Computed values

crystal, space group, system, method, result
Au3Sc4Ge, #166, "neutral Au vacancy (next to 3 Au, 3 Ge and 8 Sc), periodic cell with 32 atoms", PBEsol, DOS within ~0.4 eV of EF 0.841 states/eV per atom
Ni9PtFeMn, #38, -, LDA, DOS within ~0.4 eV of EF 1.305 states/eV per atom; spin polarization P close to the Fermi level -26.30 %; largest local magnetic moment (spin contribution) 3.025 Bohr magnetons
PtNbSe2Te2, -, 2D form, WC, DOS within ~0.4 eV of EF 0.511 states/eV per atom
Si6C5Ge, Pm, "neutral C vacancy (site 3 of 5), 24-atom cell", r²SCAN, DOS within ~0.4 eV of EF 0.107 states/eV per atom
PtRh7, #225, "Pd incorporated on the Pt sublattice, substitution level 1/4", PBEsol, DOS within ~0.4 eV of EF 1.394 states/eV per atom
Ta2ZrBa3O9, #123, "neutral O vacancy (site 3 of 4), periodic cell with 30 atoms", r²SCAN, DOS within ~0.4 eV of EF 0.288 states/eV per atom
InAl, #51, -, HSE03, DOS within ~0.4 eV of EF 0.431 states/eV per atom
NbFeF6, #225, -, LDA, DOS within ~0.4 eV of EF 0.579 states/eV per atom; spin polarization P close to the Fermi level -91.90 %; largest local magnetic moment (spin contribution) 3.576 Bohr magnetons
TiCu5, F-43m, -, PBEsol, DOS within ~0.4 eV of EF 0.595 states/eV per atom; Hill-averaged shear modulus GH 69.68 GPa; VRH Young's modulus 182.8 GPa; elastic stiffness c11 238.2 GPa; elastic stiffness c12 123.1 GPa; elastic stiffness c44 79.17 GPa
AlPt4Sr2Si3, #115, "neutral Al on the Sr site, periodic cell with 30 atoms", HSE06, DOS within ~0.4 eV of EF 0.376 states/eV per atom
Mo2VNb3Si4, #38, -, vdW-DF, DOS within ~0.4 eV of EF 0.691 states/eV per atom
TaNb2Al, P4/mmm, "Mo substituting for Ta, 1 in 8", optB88-vdW, DOS within ~0.4 eV of EF 0.728 states/eV per atom
HfW3N2, P4mm, "F substituting for N (next to 4 Hf and 2 W), 1 in 8", mBEEF, DOS within ~0.4 eV of EF 0.385 states/eV per atom
Bi6AuPd3Sb2, #148, "Hg incorporated on the Au sublattice, substitution level 1/4", r2SCAN+SOC, DOS within ~0.4 eV of EF 0.418 states/eV per atom
Pt3RuZr2Si4, #115, "neutral Ru on the Pt site (4-fold site), periodic cell with 30 atoms", r²SCAN, DOS within ~0.4 eV of EF 0.461 states/eV per atom
AlAg2ZnBa4, #25, -, GAM, DOS within ~0.4 eV of EF 0.976 states/eV per atom
Cu2MgCa2, #164, "Pb incorporated on the Mg sublattice, substitution level 1/6", AM05, DOS within ~0.4 eV of EF 0.664 states/eV per atom
Bi2Cu2CaO4Se2, #139, -, SOGGA11, DOS within ~0.4 eV of EF 0.498 states/eV per atom
AuSr6N, #12, -, r2SCAN+D4+SOC, DOS within ~0.4 eV of EF 0.721 states/eV per atom
SnCr2Nb6, #44, -, r²SCAN, DOS within ~0.4 eV of EF 0.999 states/eV per atom; Nb8Sn–Cr8Sn mixing energy (I4/mmm endmembers as reference) 33.45 meV/atom
Nb23ReAl8, I-4m2, -, rSCAN, DOS within ~0.4 eV of EF 1.126 states/eV per atom
AlNb2C MAX phase, #194, -, OFR2, DOS within ~0.4 eV of EF 0.374 states/eV per atom
Ta4Re3Ir, Pmmm, -, HSE06, DOS within ~0.4 eV of EF 0.461 states/eV per atom; Hill-averaged shear modulus GH 150.1 GPa; VRH Young's modulus 386.7 GPa; highest zone-center phonon frequency of the computed cell 213.8 cm-1; VRH Poisson's ratio 0.288; isotropic aggregate VP 5.148 km/s
Ca8As5Se, #82, "Bi incorporated on the As sublattice (site 1 of 2), substitution level 1/10", HSE06, DOS within ~0.4 eV of EF 0.344 states/eV per atom
Ni2Ge, #194, "Au incorporated on the Ni sublattice (14-fold site), substitution level 1/24", PBEsol, DOS within ~0.4 eV of EF 0.565 states/eV per atom
Ga8Ni3Ca3, #2, -, r2SCAN+rVV10, DOS within ~0.4 eV of EF 0.324 states/eV per atom
Hf5CN4, #139, "neutral Hf vacancy (next to 4 C and 2 N), periodic cell with 50 atoms", r²SCAN, DOS within ~0.4 eV of EF 0.233 states/eV per atom
Ga4NAs3, #38, "Si incorporated on the Ga sublattice (next to 2 N), substitution level 1/16", r2SCAN+SOC, DOS within ~0.4 eV of EF 0.092 states/eV per atom
AgAuCu2In8, I4/mmm, -, mBEEF, DOS within ~0.4 eV of EF 0.341 states/eV per atom
Au2Ta3, #139, -, HSE06, DOS within ~0.4 eV of EF 0.455 states/eV per atom
B33 PtHf, -, "neutral Pt on the Hf site, periodic cell with 24 atoms", mBEEF, DOS within ~0.4 eV of EF 0.505 states/eV per atom
PdLa2Si3, #69, "neutral Pd vacancy, periodic cell with 24 atoms", r2SCAN+SOC, DOS within ~0.4 eV of EF 0.450 states/eV per atom